H/Ge(001)-(2×1), H-covered everywhere but the reaction site, reaction AsH3(g) → AsH2* + H* (dissociative adsorption) at the two atoms of one dimer (bare Ge and bare Ge), surface cell area 2.56 nm²
functional: transition-state theory on rev-vdW-DF2//r2SCAN+rVV10
remark: r2SCAN+rVV10 missed its lab check on barriers
log rate (base 10, s⁻¹ per free site) with the gas at 1 Torr as the initial state, at 300 °C: 1.5
log rate (base 10, s⁻¹ per free site) with the gas at 1 Torr as the initial state, at 400 °C: 1.7
log rate (base 10, s⁻¹ per free site) with the gas at 1 Torr as the initial state, at 500 °C: 1.8
log10(k/s⁻¹) from the adsorbed state at 300 °C: 7.1
log10(k/s⁻¹) from the adsorbed state at 400 °C: 7.9
log10(k/s⁻¹) from the adsorbed state at 500 °C: 8.5

free-standing α-PbO$_{2}$-type (Pbcn) SnO$_{2}$(001) slab with 6 cation layers, hkl relative to a 4.7 Å × 5.7 Å × 5.2 Å cell, unpassivated
functional: LDA on r2SCAN+rVV10 geometries
remark: not checked against measurements
surface energy σ (mean of both faces): 1.81 J m-2
total energy referenced to the bulk rutile structure (space group P42/mnm): 546.7 meV per cation
energy of the parent bulk crystal relative to bulk rutile (P42/mnm): 36.8 meV per cation
magnitude of the vacuum potential step across the slab: 0.00 eV

diamond-structure Ge (Fd-3m) in which As replaces 0.781% of the atoms (N_As = 3.4×10²⁰ cm⁻³), neutral dopants arranged periodically, fixed undoped r2SCAN cell, without spin-orbit interaction, E$_{c}$ evaluated at L
functional: TASK on r2SCAN geometries
remark: not checked against measurements
free electrons per dopant: 1

N_Ir defect 0.6 Å beneath the Si-terminated (011) surface of IrSi, nitrogen atom shifts off its nominal site on relaxing, crystal axes b < a < c
functional: rev-vdW-DF2
remark: this method missed its lab check on pure metals
substitutional impurity formation energy (μ_N set by gaseous NH$_{3}$ minus 3/2 H$_{2}$, μ_Ir by bulk solid Ir): 2.13 eV